Simulation summary

Within optB88-vdW, Ag5Al2 in I4/mmm (at 7.5 GPa) is found to have an average DOS within approximately ±0.2 eV of the Fermi level of 0.226 states/eV per atom.
WPtNi2Al4 in R3m was studied in r²SCAN, where its average DOS within approximately ±0.2 eV of the Fermi level equals 0.519 states/eV per atom.
HfNbCoSi2 (hafnium niobium cobalt silicide) in No. 12 (+1.5% biaxial strain in the (010) plane) was studied in r²SCAN, where its average DOS within approximately ±0.2 eV of the Fermi level equals 0.562 states/eV per atom, its energy difference ΔE with respect to the unstrained lattice equals 6.439 meV/atom and its ⟨σ∥⟩ (tension positive) equals 4.368 GPa.
VFe5Cu2 intermetallic in No. 139 was studied in GGA-PBEsol (remark: doubtful), where its average DOS within approximately ±0.2 eV of the Fermi level equals 1.000 states/eV per atom, its spin polarisation near the Fermi level equals -36.92 % and its largest local spin magnetic moment μ_spin equals 2.263 Bohr magnetons.
Within GFN1-xTB (tight binding), Ti2S3 (titanium sulfide) in No. 148 (+3% uniaxial strain along [11-20], other dimensions held) (remark: doubtful: it relaxed to a cell whose proportions differ from the given one's by over 8%) is found to have an average DOS within approximately ±0.2 eV of the Fermi level of 4.091 states/eV per atom, an energy difference ΔE with respect to the unstrained lattice of 6.300 meV/atom and a uniaxial tensile stress (negative in compression) of 3.271 GPa.
Within HSE, CaLaCd in I4mm is found to have an average DOS within approximately ±0.2 eV of the Fermi level of 0.734 states/eV per atom and an average vF of 4.054 10⁵ m/s.
Ba2IrPtIn4 intermetallic in No. 38 (+2% uniaxial strain along [010]) was studied in r²SCAN, where its average DOS within approximately ±0.2 eV of the Fermi level equals 0.378 states/eV per atom, its energy difference ΔE with respect to the unstrained lattice equals 2.095 meV/atom and its uniaxial tensile stress (negative in compression) equals 1.249 GPa.
Within BEEF-vdW, BaLi2Al intermetallic in No. 63 is found to have an average DOS within approximately ±0.2 eV of the Fermi level of 0.809 states/eV per atom.
Al3Mo2Cu intermetallic in No. 123 (-2% biaxial strain in the (001) plane) was studied in r²SCAN+D3(BJ)-ATM, where its average DOS within approximately ±0.2 eV of the Fermi level equals 0.519 states/eV per atom and its ⟨σ∥⟩ (tension positive) equals -5.193 GPa.
Within HSE, Ti2Se3 in R-3m is found to have an average DOS within approximately ±0.2 eV of the Fermi level of 0.427 states/eV per atom.
Hf2CTe in P63/mmc was studied in HSE, where its average DOS within approximately ±0.2 eV of the Fermi level equals 0.154 states/eV per atom.
Within WC, NaAc2OsSe6 in Fm-3m is found to have an average DOS within approximately ±0.2 eV of the Fermi level of 0.965 states/eV per atom.